DFT results

Sr2SbPSe6, 2D sheet
functional: PET-MAD-S 1.6 (machine-learned potential)
remark: doubtful: the cell and its end members may not have kept one structure
E_mix (reference: SrSbSe3 and SrPSe3 sheets of the same type): 8.878 meV atom⁻¹